Task: estimate the DFT-r2SCAN result for triclinic Mg$_3$Hf$_4$Zr$_2$ [P$\bar{1}$] (at 1 GPa).
Answer: first-shell Mg bond distance (max.) 3.222 angstrom and volume change -1.224 %